Calculated properties

Formula, Space group, Case, Theory, Remark, Formation energy E_f [eV]
ZnPt5As, "P4/mmm, tetragonal", "neutral B_i, 28-atom supercell, referenced to the pure elements", HSE06, doubtful: it includes the strain energy of another functional's geometry, 0.11
Ga5AlNP5, Pm, "neutral Li interstitial, 24-atom cell, from the pure elements", PET-OMat-S (machine-learned potential), -, -0.30
AlFe8Ti3, "R3m, rhombohedral", "neutral V_Ti (next to 1 Al, 12 Fe and 3 Ti), 36-atom supercell, referenced to the pure elements", SevenNet-l3i5 (machine-learned potential), -, 3.20
Ti3ZrSe8, -, "neutral V_Ti in a sheet, 36-atom supercell, referenced to the pure elements", SCAN+rVV10, doubtful: it includes the strain energy of another functional's geometry, 6.28
Sr3TaGa2O9, P-3m1, "neutral Sr vacancy (site 1 of 2), 30-atom cell, from the pure elements", r²SCAN+SOC, -, 10.05
Al3InP2Sb2, "P3m1, trigonal", "neutral V_Al (next to 4 Sb), 32-atom supercell, referenced to the pure elements", r2SCAN, doubtful, 2.48
SrAs, "P-6m2, hexagonal", "neutral V_Sr (site 1 of 2), 32-site supercell, μ_As at the As-rich limit", HSE06, doubtful: it includes the strain energy of another functional's geometry, 2.16
La2Cu3Ga4Al, P-4m2, "neutral Ga vacancy (site 2 of 3), 30-atom cell, from the pure elements", PBEsol, -, 2.11
Ni3CaSi2, "P6/mmm, hexagonal", "neutral N_i, 36-atom supercell, referenced to the pure elements", HSE06, doubtful: it includes the strain energy of another functional's geometry, 0.29
Al8Cu2MoW, "P312, trigonal", "neutral V_Cu (next to 9 Al and 3 Mo), 36-atom supercell, referenced to the pure elements", LDA, doubtful: it includes the strain energy of another functional's geometry, 1.28
AlIn3P2Sb2, "Amm2, orthorhombic", "neutral Al_In (site 2 of 2), 32-atom supercell, referenced to the pure elements", AM05, doubtful: it includes the strain energy of another functional's geometry, -0.20
MoHf4C5, "R-3m, rhombohedral", "neutral C_i, 30-atom supercell, referenced to the pure elements", r²SCAN+SOC, doubtful: it includes the strain energy of another functional's geometry, 4.43
Ti4BiN2S, P-6m2, "neutral Ti vacancy (site 2 of 2), 32-atom cell, from the pure elements", PBEsol, doubtful, 2.02
Ti2NbB4, Immm, "neutral Ti vacancy, 35-atom cell, from the pure elements", r2SCAN, -, 5.03
Al3InSc2N6, "P-3m1, trigonal", "neutral Sc_Al (site 2 of 2), 48-atom supercell, referenced to the pure elements", optPBE-vdW, doubtful: it includes the strain energy of another functional's geometry, -0.84
AuFeSc2, "P4/mmm, tetragonal", "neutral Fe_Au, 32-atom supercell, referenced to the pure elements", TM, doubtful: it includes the strain energy of another functional's geometry, 2.46
Fe3Ta2Ti, "P4/mmm, tetragonal", "neutral V_Fe (14-fold site), 24-atom supercell, referenced to the pure elements", AM05, doubtful: it includes the strain energy of another functional's geometry, 1.98
Al3GaInN5, "Imm2, orthorhombic", "neutral V_Al (site 2 of 3), 50-atom supercell, referenced to the pure elements", r2SCAN, -, 9.21
ScHf3Zr2, P-62m, "neutral Zr vacancy, 48-atom cell, from the pure elements", r²SCAN+D3(BJ)-ATM, -, 2.84
NbTiBa2O6, "Fm-3m, cubic", "neutral Ti_i, 40-atom supercell, referenced to the pure elements", r²SCAN+SOC, -, 5.43
Al3Ga3NAs5, "Pm, monoclinic", "neutral V_Ga (site 3 of 3), 24-atom supercell, referenced to the pure elements", r²SCAN+D3(BJ), -, 3.62
TaCuRb2S4, "Fddd, orthorhombic", "neutral Ta_Cu, 32-atom supercell, referenced to the pure elements", PET-OMat-S (machine-learned potential), -, 1.31
Zn3PtSr2Ge4, "P-4m2, tetragonal", "neutral Pt_Ge (site 1 of 3), 30-atom supercell, referenced to the pure elements", TM, doubtful: it includes the strain energy of another functional's geometry, -0.36
GaLaSe2, "C2, monoclinic", "neutral V_Ga, 32-atom supercell, referenced to the pure elements", optPBE-vdW, doubtful: it includes the strain energy of another functional's geometry, 0.70
HfNb2VN4, P3m1, "neutral Nb vacancy (site 1 of 2), 32-atom cell, from the pure elements", TM, doubtful: it includes the strain energy of another functional's geometry, 3.47
Al4As3Sb, "P3m1, trigonal", "neutral Al_As (site 4 of 6), 64-atom supercell, referenced to the pure elements", PBEsol, doubtful, 3.22
Au2CuIn2Sn, R3m, "neutral O interstitial, 24-atom cell, from the pure elements", SevenNet-0 (machine-learned potential), -, -1.58
Mg2AsPO7, "Cm, monoclinic", "neutral V_O (site 2 of 5), 55-atom supercell, referenced to the pure elements", PBEsol, -, 2.73
NiIr9Ti2, "P4/mmm, tetragonal", "neutral N_i, 48-atom supercell, referenced to the pure elements", HSE06, doubtful: it includes the strain energy of another functional's geometry, 1.23
Fe3H4O2F8, "C2/m, monoclinic", "neutral V_O, 34-atom supercell, referenced to the pure elements", r2SCAN, not the ground state, 3.60
SnBa5S6, "C2/m, monoclinic", "neutral Ar_i, 36-atom supercell, referenced to the pure elements", r2SCAN, -, 2.35
BeCdGe2As4, I-4, "neutral Li interstitial, 32-atom cell, from the pure elements", HSE06, doubtful: it includes the strain energy of another functional's geometry, 0.20